Simulation summary

We ran ωB97M-V/SMD//B3LYP-D4 on the aqueous cleavage of the Ge-H bond of GeH2(GeH3)-H (a cluster model of germanium) by F⁻ with NH4⁺ (direct mechanism with no adduct intermediate, 3 additional explicit waters, preformed etchant complex at 1 mol/L) (remark: this method missed its lab check; ωB97M-V's barriers for Ge and SiGe are far above those from measured etch rates) and found that its Gibbs free energy of activation ΔG‡ at 25 °C for the greatest climb from the reactants or any previously reached minimum is 146.5 kJ mol⁻¹ and its log10(k_Eyring/s⁻¹) per bond at 25 °C with 1 mol/L pre-associated etchant is -12.9.
We ran HSE06 on r²SCAN geometries on a Ga atom (bonded to 4 O; 3.80 Å from the defect) at an O vacancy (charge +2; the missing O was bonded to 4 In; nearest metals In at 2.0 Å, In at 2.3 Å, In at 2.3 Å, In at 2.4 Å and Ga at 3.8 Å) in In-Ga-Zn oxide (amorphous, 2:3:1 metal atomic ratio) (remark: such values missed their lab check; a learned potential made the glass; includes a lasting rearrangement of the glass) and found that its ⁷¹Ga quadrupole coupling constant (C_Q) is -11.0 MHz.
When the etch step (*Si)2(*SiH)Si• + HBr(g) → (*Si)2(*SiH)SiBr + H(g) (the dangling bond taking Br from HBr) on H-Si(100) surface (2×1, 1 H on each dimer atom) (periodic slab with a lateral area of 1.18 nm²) is calculated with transition-state theory on rev-vdW-DF2//r²SCAN+rVV10 (remark: r2SCAN+rVV10 missed its lab check on barriers; semilocal DFT tends to lower or remove radicals' barriers), the log10 of the reaction rate per free site in s⁻¹ from the gas phase at 1 Torr and 25 °C is 1.2, the log10 of the reaction rate per free site in s⁻¹ from the gas phase at 1 Torr and 250 °C is 2.5, the log10 of the reaction rate per free site in s⁻¹ from the gas phase at 1 Torr and 600 °C is 3.3, the log10 of the rate constant in s⁻¹ for passage from the adsorbed state through the TS at 25 °C is 4.5, the log10 of the rate constant in s⁻¹ for passage from the adsorbed state through the TS at 250 °C is 8.5 and the log10 of the rate constant in s⁻¹ for passage from the adsorbed state through the TS at 600 °C is 10.7.
We ran r²SCAN on an O atom (bonded to 2 Ga and 1 Zn; 2.82 Å from the defect) at an O vacancy holding one H (charge +1; as H on metal; the missing O was bonded to 1 Ga and 3 Zn; nearest metals Ga at 1.8 Å, Zn at 2.0 Å, Zn at 2.3 Å, Zn at 3.1 Å and Ga at 3.4 Å) in amorphous Ga-Zn oxide (Ga:Zn = 1:2) (remark: not checked against measurements; a learned potential made the glass; includes a lasting rearrangement of the glass; without the cell's charged background, about 0.2 eV higher per unit of positive charge; with the core hole its sign may differ) and found that its initial-state O 1s core-level shift (CLS) from the mean O binding energy in the defect-free film is 0.66 eV and its initial-state O 1s core-level shift (CLS) from the same atom's binding energy in the pristine structure is 0.40 eV.